When trigonal ThBi2Cs2Se6 in P-31m, No. 162 is calculated with DFT-HSE06, the theoretical bandgap energy is 2.42 eV.

We ran DFT-PBE on trigonal Al3CuCo in P3m1, No. 156 and found that its theoretical bandgap energy is 0.00 eV.

We ran r2SCAN+rVV10 on monoclinic TiPN3 in C2/c, No. 15 and found that its theoretical bandgap energy is 0.86 eV.

When rhombohedral RuFe2Ba3O9 in R3m, No. 160 is calculated with DFT-r2SCAN, the theoretical bandgap energy is 0.76 eV.

We ran DFT-r2SCAN on CuNb2C MAX phase and found that its theoretical bandgap energy is 0.00 eV.

We ran DFT-HSE06 on orthorhombic Pb2IF3 in Cmcm, No. 63 and found that its theoretical bandgap energy is 3.92 eV.

We ran DFT-r2SCAN on hexagonal triiron boride in P6322, No. 182 and found that its theoretical bandgap energy is 0.00 eV.

We ran GW (G0W0@r2SCAN) on rhombohedral Li7N2Br in R-3m, No. 166 (start: r²SCAN) and found that its theoretical bandgap energy is 2.98 eV.

When cubic Co2FeMg in Fm-3m, No. 225 is calculated with DFT-r2SCAN, the theoretical bandgap energy is 0.00 eV.

We ran DFT-HSE06 on monoclinic BaTl2F8 in C2/m, No. 12 and found that its theoretical bandgap energy is 4.19 eV.

When cubic Al2Cu3FeTi2 in Pn-3m, No. 224 is calculated with DFT-r2SCAN, the theoretical bandgap energy is 0.00 eV.

When monoclinic CdYNaO3 in C2/m, No. 12 (start: HSE06) is calculated with GW (G0W0@HSE06), the theoretical bandgap energy is 4.54 eV.